Ba<sub>5</sub>Al<sub>5</sub>Sn (space group P-6m2), neutral missing Sn atom, Sn-rich conditions | DFT-r2SCAN | formation enthalpy: 2.19 eV